Sc2GeS (P3m1) by LAK -> average DOS within approximately ±0.2 eV of the Fermi level 0.579 states/eV per atom
Ti3Mo4 (I4/mmm) by optPBE-vdW -> average DOS within approximately ±0.2 eV of the Fermi level 1.114 states/eV per atom